Computed values

r2SCAN+rVV10, at 0 K, by one route gives Al4CrO5(OH)5 [Cmc21] a spontaneous polarisation of 24.0 μC/cm².
r2SCAN, at 0 K, by one route predicts that B1 Be2 Li1 S4 [I-42m] has a spontaneous polarisation of 0.0 μC/cm².
r2SCAN+U, at 0 K, by one route predicts that LiFeTi2O6 [R3] has a spontaneous polarisation of 99.4 μC/cm².
r2SCAN+rVV10, at 0 K, by one route gives t-BaSnF4 a spontaneous polarisation of 0.0 μC/cm².
r2SCAN+rVV10, at 0 K, by one route predicts that Br4 K1 Nb1 Se1 [C2] has a spontaneous polarisation of 36.7 μC/cm².
r2SCAN, at 0 K, by one route predicts that Pb2DyTaO6 [Pnma] has a spontaneous polarisation of 0.0 μC/cm².
r2SCAN, at 0 K, by one route gives O3 W1 [Amm2] a spontaneous polarisation of 68.2 μC/cm².
r2SCAN+rVV10, at 0 K, by one route predicts that Ga1 H1 O2 [R3m] has a spontaneous polarisation of 39.1 μC/cm².
r2SCAN, at 0 K, by one route predicts that Sb2AsF9 [Ama2] has a spontaneous polarisation of 42.5 μC/cm².